Simulation summary

Rb2Au2P2Se6 (C2/m) was studied in r2SCAN+rVV10, where its net magnetic moment equals 0.00 μB/atom.

Within r2SCAN meta-GGA, HgIBr (Cmc21) is found to have a net magnetic moment of 0.00 μB/atom.

Within DFT (PBE), lithium strontium aluminum fluoride (LiSrAlF6) (P-31c) is found to have a net magnetic moment of 0.00 μB/atom.

the Y-Ir-Ga compound Y4Ir7Ga6 (Im-3m) was studied in DFT (PBE), where its net magnetic moment equals 0.00 μB/atom.

Within r2SCAN+rVV10, the Fe-Ni-Pt compound FeNi2Pt (P42/mmc) is found to have a net magnetic moment of 1.32 μB/atom.

Ba2ThSnO6 (R-3) was studied in HSEsol, where its net magnetic moment equals 0.00 μB/atom.

Within r2SCAN+rVV10, ScRhSe (F-43m) is found to have a net magnetic moment of 0.00 μB/atom.

Within r2SCAN meta-GGA, lithium manganese nitride (Li7Mn4N8) (P3m1) (remark: the magnetic order is undecided) is found to have a net magnetic moment of 0.58 μB/atom.

gallium aluminum chromium oxide (GaAl2CrO6) (Cm) was studied in r2SCAN+U, where its net magnetic moment equals 0.00 μB/atom.

Al7CrO10(OH)4 (P1) was studied in r2SCAN+U, where its net magnetic moment equals 0.00 μB/atom.

indium chromium selenide (InCrSe3) (R3m) was studied in r2SCAN+rVV10 (remark: the magnetic order is undecided), where its net magnetic moment equals 0.60 μB/atom.

hexagonal BaCl2 was studied in r2SCAN meta-GGA, where its net magnetic moment equals 0.00 μB/atom.